Y5RuAg4, film, in (101) orientation,, ~10 Å thick, indexed on the ordered crystal's axes, outermost Ag replaced by Zn by r²SCAN => DOS near EF (about ±0.2 eV) 0.715 states/eV per atom
Ta6Ga5 (P63/mmc, no. 194), Al_Ga (next to 8 Ta), site fraction 1/20 by PET-OMAD-S (machine-learned potential) => substitution energy 0.21 eV
NaCrF6 (Fm-3m, no. 225), Ca_Na, site fraction 1/4 by r²SCAN+rVV10 (remark: doubtful: the run may have ended in a false, metastable or unconverged electronic or spin state) => substitution energy -5.92 eV
Sc3SbSe2 (C2/c, no. 15) by GGA-PBEsol => DOS near EF (about ±0.4 eV) 0.531 states/eV per atom
Mn2FeMoO6 (R3, no. 146), P_O (site 1 of 2), site fraction 1/24 by GGA-PBEsol (remark: doubtful) => unit cell dimension a 4.969 Å, c-axis lattice parameter 14.33 Å, mean dopant–neighbour distance over the 4 closest atoms 2.185 Å, volume change per atom 2.560 %
Pd4Bi4TeSe3 (R3) by r²SCAN => cell volume per atom 23.6 A^3/atom
Ca2MnI6 (R-3) by optB88-vdW (remark: doubtful) => harmonic average of the effective mass of holes over crystal directions 2.868 m_0
Y2ZnAl (Amm2) by r²SCAN => DOS near EF (about ±0.4 eV) 0.882 states/eV per atom
Pd3V2S8 (P-3m1), sheet, 3 layers by HSE06+D3 => cleavage energy Ecl 0.28 J m-2
Sc3Cu2AgSe6 (P-31m, no. 162) by TASK => electron band mass 0.51 m_0
ordered Mg0.5Hg0.25Zn0.25Te (P3m1, no. 156) by HSE => computed maximum gap around the Fermi energy 1.350 eV, computed energy of the lowest unoccupied state relative to the highest occupied state 1.350 eV
ferroelectric LiNbO3 (R3c), Re substituting for Nb, 1 in 8 by r²SCAN => total magnetic moment per cell 2 μB
CrPdAg2 (P4/mmm) by GGA-PBEsol => C13 112.8 GPa, C33 181.6 GPa, C44 74.57 GPa, highest spin magnetic moment among all atomic sites 3.677 μB, Poisson's ratio (Voigt–Reuss–Hill average) 0.331, polycrystalline P-wave velocity 4.557 km s⁻¹
Pt2SnSb3 (Pm, no. 6), V_Pt^{0} (next to 4 Sb and 2 Sn), 24-atom supercell, elemental reference states by PET-MAD-S 1.6 (machine-learned potential) => energy of formation 3.11 eV
Nb3VMo2Si4 (Amm2) by HSE => formation energy -0.60 eV per atom
(010) Cs2Al2P2S surface (C2/m, no. 12), 9.9 Å slab by HSE => CBM depth below vacuum 1.74 eV